At the r2SCAN+D4 level, triclinic NH₄PBr₄ [P1̄] shows an E_form of -0.5 eV per atom. According to r²SCAN, antiperovskite manganese nickel nitride [Pm3̄m] has a magnetic moment of 0.0 μB per atom. According to r²SCAN, orthorhombic YCoGe₂ [Cmcm] has a theoretical density of 6.95 g/cm^3, an E_compound − E_competing phases of 0 meV per atom, an E_coh of 4.76 eV per atom and a density of states at the Fermi level of 0.43 per eV per atom. At the r2SCAN+U level, CsMn2V2O7Cl [Pma2] shows a calculated band gap E_g of 2.2 eV. At the r2SCAN+rVV10 level, trigonal LiH₆AsO₆ [P31c] shows an average volume per atom of 7 Å^3/atom. At the r²SCAN level, LaZrSn [I4/mmm] shows a magnetic moment of 0.6 μB per atom. At the GGA-PBEsol level, monoclinic KVMoO₆ [Cm] shows an E_form of -2.2 eV per atom. According to r²SCAN, hexagonal Nb₃S₇ [P6̄] has a theoretical density of 3.73 g/cm^3, an E_compound − E_competing phases of 166 meV per atom, an E_coh of 4.94 eV per atom and a density of states at the Fermi level of 0.41 per eV per atom. According to rev-vdW-DF2, orthorhombic indium oxyiodide [Pmmn] has a theoretical density of 5.81 g/cm^3 and an E_compound − E_competing phases of 32 meV per atom. At the r2SCAN+U level, triclinic NaFe₂Mo₃O₁₂ [P1̄] shows a magnetic moment of 0.0 μB per atom. According to r2SCAN+rVV10, hexagonal KTaS₃ [P6₃mc] has a theoretical density of 4.24 g/cm^3, an E_compound − E_competing phases of 20 meV per atom and an E_coh of 4.97 eV per atom. At the r2SCANh level, dolomite-type barium titanium borate [R3̄] shows a magnetic moment of 0.0 μB per atom.